Simulation summary

* AgCu (P4/mmm): PBEsol Debye temperature from elastic constants 286.9 K
* Sn2GeS6 (R-3), at 2 GPa: HSE06 theoretical energy band gap 1.91 eV
* In2GaSbAs4 (I-42m): HSE06 theoretical energy band gap 0.00 eV
* GaB2P2Sb (P3m1): PBE0 theoretical lowest direct bandgap 1.806 eV